DFT results

We ran PBEsol on diffusion of the interstitial O along the (114)[1-10] symmetric tilt grain boundary in C11b MoSi2 (remark: not checked against measurements) and found that its energy of the defect at the boundary minus that of the same defect in bulk MoSi₂ is -2.48 eV.
When diffusion of the Si self-interstitial along the coincidence interface of tetragonal MoSi2(110) with bcc Ta(110) (3:7 lattice match, 24.7° rotation, strains of 1.4% and -3.1% in Ta) is calculated with r²SCAN (remark: this method missed its lab check; an idealized interface), the energy of the defect at the boundary minus that of the same defect in bulk MoSi₂ is -3.20 eV.